DFT results

| compound | space group | system | theory | remark | result |
|---|---|---|---|---|---|
| O vacancy in the near-interface region of SiO2 on strained Si0.5Ge0.5(001) (matched to Si) | - | 5.7 Å into the amorphous SiO2 from interface 1, total charge 0, reaction: Si-Si + a free H atom → Si• + H-Si, or a bridge of H | RPBE | one path at one site in one model; the start is hardly a minimum; not checked against measurements | forward energy barrier 0.04 eV; reaction energy (negative = exothermic) -1.02 eV |
| Al (aluminum) | Fm-3m | Ti on one Al site paired with F displaced from the center of a second, vacant Al site, supercell of 108 sites, pair distance 4.97 Å, ideal sites 3.99 Å apart, no shared host neighbours, F with 3 neighbouring Al | RPBE on rescaled r2SCAN geometries | the same calculation in r2SCAN missed its lab check on indium's pairs in Cu and Ag; may include binding to the vacancy beside F; the interaction reaches far, so further shells and periodic images may matter; may not be converged with the k-mesh | binding energy (positive for attraction) 0.078 eV |